Task: estimate the HISS result for Hf₃ZrBi₂As₂ in P3m1.
Answer: mean density of states in a window of roughly ±0.2 eV centred on E_F 0.195 states/eV per atom

Q: What does r²SCAN+D3(BJ) give for the (100) surface of CaZn3Al in I4mm (6.2 Å film)?
A: The mean density of states in a window of roughly ±0.2 eV centred on E_F is 0.588 states/eV per atom.

Q: What does DFT (r2SCAN) give for the (110) surface of ZrTiPd in I4mm (11.2 Å film)?
A: The mean density of states in a window of roughly ±0.2 eV centred on E_F is 0.905 states/eV per atom.

Q: What does DFT (r2SCAN) give for the (001) surface of Au3InSb2 in I4/mmm (8.6 Å film)?
A: The mean density of states in a window of roughly ±0.2 eV centred on E_F is 0.370 states/eV per atom.

Task: estimate the DFT (PBEsol) result for the (010) surface of SrSn5 in Immm (10.4 Å film) (remark: doubtful).
Answer: mean density of states in a window of roughly ±0.2 eV centred on E_F 0.523 states/eV per atom

Q: What does r²SCAN+SOC give for Pd₂Cu in I4/mmm?
A: The mean density of states in a window of roughly ±0.2 eV centred on E_F is 1.079 states/eV per atom and the Fermi-surface average of v_F is 3.285 10⁵ m/s.

Task: estimate the DFT (PBEsol) result for the Ti₄RuAlN₂ (112̄0) surface in P6̄m2 (4.4 Å thick film).
Answer: mean density of states in a window of roughly ±0.2 eV centred on E_F 0.769 states/eV per atom

Task: estimate the DFT (r2SCAN) result for the (110) surface of PtCuAl in F-43m (4.1 Å film).
Answer: mean density of states in a window of roughly ±0.2 eV centred on E_F 0.377 states/eV per atom

Q: What does vdW-DF2 give for a film with its surfaces parallel to the (110) planes of Ag₃CuAl₂ (~9 Å thick, indexed on the ordered crystal's axes, outermost Ag replaced by Au) (remark: doubtful)?
A: The mean density of states in a window of roughly ±0.2 eV centred on E_F is 0.304 states/eV per atom.

Task: estimate the DFT (PBEsol) result for the Sc₄PtNi₃ (112̄0) surface in R3̄m (4.5 Å thick film) (remark: doubtful).
Answer: mean density of states in a window of roughly ±0.2 eV centred on E_F 0.818 states/eV per atom

Q: What does hybrid DFT (HSE06) give for a film with its surfaces parallel to the (101̄0) planes of Mg₃Y₂Au₄ (~8 Å thick, indexed on the ordered crystal's axes, outermost Au replaced by Cu)?
A: The mean density of states in a window of roughly ±0.2 eV centred on E_F is 0.393 states/eV per atom.

Q: What does DFT (PBEsol) give for the WAg (100) surface in Cmme (6.3 Å thick film)?
A: The mean density of states in a window of roughly ±0.2 eV centred on E_F is 0.578 states/eV per atom.

Task: estimate the v2-sregTM result for ScPdAu₄ in C2/m.
Answer: mean density of states in a window of roughly ±0.2 eV centred on E_F 0.442 states/eV per atom

Q: What does mBEEF give for NiCu₂ in P3̄m1?
A: The mean density of states in a window of roughly ±0.2 eV centred on E_F is 0.570 states/eV per atom and the Fermi-surface average of v_F is 5.010 10⁵ m/s.

Q: What does SOGGA give for the YMn₂PN (100) surface in Cmcm (3.6 Å thick film) (remark: doubtful)?
A: The mean density of states in a window of roughly ±0.2 eV centred on E_F is 0.882 states/eV per atom.

Q: What does DFT (r2SCAN) give for the (010) surface of Mo2P3As in Cm (9.4 Å film)?
A: The mean density of states in a window of roughly ±0.2 eV centred on E_F is 0.648 states/eV per atom.